{"formula": "rhombohedral SrPtCl6", "sg": "R-3m", "xc": "rVV10", "remark": "doubtful", "mh* (harmonic average over directions) [m0]": 1.618}
{"formula": "SbGaO2Se", "sg": "P4mm", "xc": "PBEsol", "mh* (harmonic average over directions) [m0]": 0.650, "G_VRH [GPa]": 23.07, "Young's modulus (Voigt–Reuss–Hill average) [GPa]": 64.47, "elastic stiffness c11 [GPa]": 173.4, "elastic stiffness c12 [GPa]": 114.7}
{"formula": "trigonal PbHgZnSe3", "sg": "P3m1", "xc": "r²SCAN", "mh* (harmonic average over directions) [m0]": 0.588}
{"formula": "orthorhombic carbon disulfide", "sg": "Pnma", "xc": "TASK", "mh* (harmonic average over directions) [m0]": 2.541}
{"formula": "monoclinic C4H9NO4Se", "sg": "Pc", "case": "at 4.5 GPa", "xc": "rVV10", "mh* (harmonic average over directions) [m0]": 1.379}
{"formula": "monoclinic SbAs3Se6", "sg": "P2_1/m", "case": "-0.8% uniaxial strain along [100]", "xc": "rev-vdW-DF2", "mh* (harmonic average over directions) [m0]": 0.498, "ΔE vs. the undeformed cell [meV atom⁻¹]": 0.191, "axial stress under uniaxial loading (tensile positive) [GPa]": -0.283}
{"formula": "monoclinic C5H4Br2OS2", "sg": "C2/c", "case": "at 2 GPa", "xc": "HLE16", "mh* (harmonic average over directions) [m0]": 1.237}
{"formula": "C10H4Br4N2", "sg": "Cc", "case": "at 4 GPa", "xc": "rVV10", "remark": "doubtful", "mh* (harmonic average over directions) [m0]": 4.869}